Calculated properties

monoclinic ZrO2 (P21/c), Nb_Zr-Cl_O, charge 0, spin 1, on the O site with 3 Zr at a mean 2.09 Å, about C1 symmetry, nucleus: O with 3 Zr at 2.15 to 2.24 Å and 1 Nb at 2.24 Å, 2.24 Å from the atom with the most spin / r2SCAN on HSE06 geometries / quadrupole coupling eQVzz/h of ¹⁷O -1.35 MHz / net spin on the atom (in its Voronoi cell) 0.045 electrons
monoclinic HfO2 (P21/c), Nb on Hf's site next to Sn on Hf's site, charge -2, spin 1/2, about C1 symmetry, nucleus: O with 3 Hf at 2.07 to 2.32 Å and 1 Nb at 2.27 Å, 2.27 Å from the atom with the most spin / PBEsol on HSE06 geometries (remark: the sign means little, as η is near 1) / quadrupole coupling eQVzz/h of ¹⁷O -1.26 MHz
alpha-Al2O3 (R-3c), Os on Al's site, charge +3, spin 1, about C1 symmetry, nucleus: O with 1 Os at 1.94 Å and 3 Al at 1.94 to 2.15 Å, 1.94 Å from the atom with the most spin / r2SCAN on HSE06 geometries / quadrupole coupling eQVzz/h of ¹⁷O 3.44 MHz / net spin on the atom (in its Voronoi cell) 0.071 electrons
rutile SnO2, N_O-N_O, charge +1, spin 1/2, about C1 symmetry, nucleus: O with 3 Sn at 2.04 to 2.10 Å, 2.68 Å from the atom with the most spin / r2SCAN on HSE06 geometries (remark: this charge is never the stable one) / quadrupole coupling eQVzz/h of ¹⁷O 6.15 MHz / net spin on the atom (in its Voronoi cell) 0.041 electrons
zircon-type HfSiO4, P_Si-Al_Si, charge -1, spin 1/2, about C1 symmetry, nucleus: O with 1 P at 1.60 Å and 2 Hf at 2.20 to 2.33 Å, 1.6 Å from the atom with the most spin / r2SCAN on HSE06 geometries (remark: this charge is never the stable one) / quadrupole coupling eQVzz/h of ¹⁷O -5.81 MHz / net spin on the atom (in its Voronoi cell) 0.027 electrons